When a Zn atom (bonded to 4 O; 2.51 Å from the defect) at interstitial H (charge +1; as a hydroxyl; nearest metals Zn at 2.4 Å, Zn at 2.5 Å, In at 2.6 Å, Ga at 2.6 Å and Ga at 2.8 Å) in non-crystalline In–Ga–Zn oxide with [In]:[Ga]:[Zn] = 4:1:1 is calculated with r2SCAN (remark: not checked against measurements; a learned potential made the glass; without the cell's charged background, about 0.2 eV higher per unit of positive charge; with the core hole its sign may differ), the Zn 1s BE shift (initial state only) vs. mean Zn BE of the defect-free film is 0.23 eV and the initial-state Zn 1s core-level shift (CLS) from the same atom's binding energy in the pristine structure is 0.46 eV.

We ran r2SCAN+rVV10 with HSE06 band edges on Rh on Mo's site in 2H-MoTe2 in P63/mmc (remark: a further charge may be stable) and found that its maximum stable charge state is 1 e and its minimum stable charge state is -1 e.

When a Si atom (bonded to 2 O at 1.70 to 1.72 Å and 2 Si at 2.34 to 2.36 Å; 4.4 Å from the defect's centre; 0.6 Å into the Si from the interface) at interstitial H (charge +1; 1.5 Å into the amorphous Al2O3 from the interface) in a stack of Al₂O₃/Si(001) interface is calculated with r2SCAN ΔSCF on HSE06 geometries (remark: atoms' shifts narrowly missed their lab check; one small model of the interface; the frozen core made Si's shifts 12% too large in test molecules), the Si 2p core-level shift relative to the mean binding energy inside defect-free Si is 2.48 eV.

When the Rh(CH₂CHCH₂)(CO)₂ + O₃ reaction Rh(CH₂CHCH₂)(CO)₂(g) + 7/2 O₃(g) → Rh(s) + 5 CO₂(g) + 5/2 H₂O(g) is calculated with optB88-vdW//rev-vdW-DF2 (remark: this method missed its lab check, putting depositions too far uphill), the ΔE_rxn (electronic) is -27.90 eV, the ΔrG at 200 °C, pi = 1 bar for every gas is -29.36 eV, the ΔrG at 300 °C, pi = 1 bar for every gas is -29.70 eV and the ΔrG at 400 °C, pi = 1 bar for every gas is -30.04 eV.

We ran PBEsol on HSE06 geometries on the Y_Zr-Al_Si associate in zircon (ZrSiO₄) (charge -1, spin 1/2, about Cs symmetry, nucleus: Y with 8 O at 2.18 to 2.41 Å, part of the defect, 2.3 Å from the atom with the most spin) (remark: the isotropic part lacks core polarization) and found that its ⁸⁹Y isotropic hyperfine coupling constant is 3.28 MHz and its anisotropic ⁸⁹Y hyperfine parameter b (A∥ = a + 2b) is 0.10 MHz.

We ran HSE06 ΔSCF on r2SCAN geometries on the nearest metal to an H on metal at an O vacancy holding one H (charge +1) in non-crystalline In–Ga–Zn oxide with [In]:[Ga]:[Zn] = 1:3:2 (remark: not checked against measurements; a learned potential made the glass; without the cell's charged background, about 0.2 eV higher per unit of positive charge) and found that its average Zn 2p binding energy shift for 4 sites occupied by Zn, with respect to the Zn average in the defect-free film is 0.36 eV, its lowest shift in Zn 2p core-electron binding energy (ΔCEBE) among 4 zinc sites, measured from the zinc mean in the defect-free film is 0.22 eV and its Zn 2p binding energy minus its mean over Zn atoms in the defect-free film, highest of 4 sites where the atom in question is Zn is 0.56 eV.

We ran r2SCAN on the P_Te-Al_Zn associate in ZnTe (charge 0, C3v symmetry, local vibrational mode: the highest of 6 found about its light atoms, shared by the defect's Al and P) (remark: the defect has a further local mode, which wasn't calculated; further local modes may be missing) and found that its wave number within the harmonic approximation is 414 cm-1 and its harmonic mode frequency ω (64-site supercell, Brillouin zone sampled at one point) is 415 cm-1.

When the band of the O-H stretch of hydrogen-bonded OH bonded to two Hf (the 2nd highest in wavenumber of 3 such; one mode per cell) at the reacting site after the step O-H* + TaCl5 → O-TaCl4* + HCl on hydroxylated monoclinic HfO2(-111), with 2.3 terminal OH and 2.3 bridging OH per nm² (1.3 nm² cell) is calculated with PBEsol (remark: not checked against measurements; the product may have lower forms; rough, from few k-points), the infrared intensity per cell, sum of the two in-plane polarizations is 2200 km/mol.